Calculated properties

Q: What does r²SCAN give for Ge segregant at the O-terminated Cu(111)/SiO2(0001) coincidence interface (SiO2 as α-quartz) (energetically preferred site, 0.66 nm² of interface per solute atom, 4:1 surface cells matched at 0°, mismatch strain of 2.8% and 2.8% taken up by SiO2) (remark: an idealized interface, with no sites tried inside the SiO2)?
A: The shortest Ge-O distance from the solute is 1.77 Å, the shortest Ge-Cu distance from the solute is 2.25 Å, the Bader charge of the Ge solute is 1.29 e and the Voronoi volume of the Ge solute is 12.7 Å³.